DFT results

rev-vdW-DF2 gives an ordered monolayer of the thiol C6H6S (R-SH → RS* + ½ H2, R = phenyl) on bare Al(111) surface (4.15 molecules per nm², 2 per cell) (remark: not checked against measurements; a thicker slab binds a little more weakly) a ΔE_rxn per molecule (vs uncoated surface + gas, negative if favourable) of -1.40 eV and a monolayer formation energy per unit area from the uncoated surface and the gas (negative if favourable) of -5.8 eV/nm².
BEEF-vdW on rev-vdW-DF2 geometries gives an ordered monolayer of the carboxylic acid C7H5F9O2 (R-COOH → RCOO* + ½ H2, R = 1H,1H,2H,2H-perfluorohexyl) on bare Co(0001) surface (3.17 molecules per nm², 1 per cell) (remark: not checked against measurements) a ΔE_rxn per molecule (vs uncoated surface + gas, negative if favourable) of -1.22 eV and a work function Φ of the uncoated substrate of 5.14 eV.
r2SCAN+rVV10 on rev-vdW-DF2 geometries gives an ordered monolayer of the phosphonic acid C12H11O3P (R-PO(OH)2 → RPO3H* + ½ H2, R = biphenyl-4-yl) on bare Rh(111) surface (4.6 molecules per nm², 2 per cell) (remark: not checked against measurements) a ΔE_rxn per molecule (vs uncoated surface + gas, negative if favourable) of -2.41 eV and a work function Φ of the uncoated substrate of 5.25 eV.
BEEF-vdW on rev-vdW-DF2 geometries predicts that an ordered monolayer of the carboxylic acid C7H6O2 (R-COOH → RCOO* + H*, R = phenyl, H* on a surface anion) on bare AlN(10-10) surface (3.24 molecules per nm², 1 per cell) (remark: not checked against measurements) has a ΔE_rxn per molecule (vs uncoated surface + gas, negative if favourable) of -4.58 eV.
optB88-vdW on rev-vdW-DF2 geometries gives an ordered monolayer of the thiol C12H10S (R-SH → RS* + H*, R = biphenyl-4-yl, H* on a surface anion) on uncovered (110) surface of TiO2 with the rutile structure (3.49 molecules per nm², 2 per cell) (remark: not checked against measurements; sensitive to the slab's thickness) a ΔE_rxn per molecule (vs uncoated surface + gas, negative if favourable) of -1.62 eV.
r2SCAN+rVV10 on rev-vdW-DF2 geometries predicts that an ordered monolayer of the alcohol C12H26O (R-OH → RO* + H*, R = dodecyl, H* on a surface anion) on bare tetragonal SrTiO3(001), TiO2-ended (3.3 molecules per nm², 1 per cell) (remark: not checked against measurements) has a ΔE_rxn per molecule (vs uncoated surface + gas, negative if favourable) of -2.54 eV.
optB88-vdW on rev-vdW-DF2 geometries predicts that an ordered monolayer of the alcohol C10H5F17O (R-OH → RO* + H*, R = 1H,1H,2H,2H-perfluorodecyl, H* on a surface anion) on uncovered (110) surface of GeO2 with the rutile structure (3.74 molecules per nm², 2 per cell) (remark: not checked against measurements; sensitive to the slab's thickness; protons moved, so the layer isn't quite the equation's product) has a ΔE_rxn per molecule (vs uncoated surface + gas, negative if favourable) of -2.64 eV.
r2SCAN+rVV10 on rev-vdW-DF2 geometries predicts that an ordered monolayer of the alkyne C6H10 (C-H* + R-C≡CH → C-CH=CHR*, R = butyl) on H-terminated (111) face of diamond, one H on every top C atom (3.65 molecules per nm², 1 per cell) (remark: not checked against measurements) has a ΔE_rxn per molecule (vs uncoated surface + gas, negative if favourable) of -1.55 eV.
rev-vdW-DF2 gives an ordered monolayer of the thiol C2H6S (R-SH → RS* + ½ H2, R = ethyl) on bare RuAl(110) surface (3.19 molecules per nm², 2 per cell) (remark: not checked against measurements; r2SCAN+rVV10's magnetism here may be an artefact) a ΔE_rxn per molecule (vs uncoated surface + gas, negative if favourable) of -2.18 eV, a monolayer formation energy per unit area from the uncoated surface and the gas (negative if favourable) of -7.0 eV/nm² and a work function Φ of the uncoated substrate of 4.94 eV.
r2SCAN+rVV10 on rev-vdW-DF2 geometries gives an ordered monolayer of the thiol C12H10S (R-SH → RS* + ½ H2, R = biphenyl-4-yl) on bare Ni(111) (4.81 molecules per nm², 2 per cell) (remark: not checked against measurements) a ΔE_rxn per molecule (vs uncoated surface + gas, negative if favourable) of -2.53 eV and a work function Φ of the uncoated substrate of 5.00 eV.
rev-vdW-DF2 predicts that an ordered monolayer of the phosphonic acid C7H9O3P (R-PO(OH)2 → RPO3H* + ½ H2, R = benzyl) on bare NiAl(110) surface (3.46 molecules per nm², 2 per cell) (remark: not checked against measurements) has a ΔE_rxn per molecule (vs uncoated surface + gas, negative if favourable) of -2.70 eV, a monolayer formation energy per unit area from the uncoated surface and the gas (negative if favourable) of -9.4 eV/nm² and a work function Φ of the uncoated substrate of 4.91 eV.
BEEF-vdW on rev-vdW-DF2 geometries predicts that an ordered monolayer of the thiol C18H38S (R-SH → RS* + ½ H2, R = octadecyl) on unpassivated (001) face of β-Mo2N (3.69 molecules per nm², 2 per cell) (remark: not checked against measurements; r2SCAN+rVV10's magnetism here may be an artefact; the uncoated surface has a lower, rebuilt form) has a ΔE_rxn per molecule (vs uncoated surface + gas, negative if favourable) of -2.83 eV.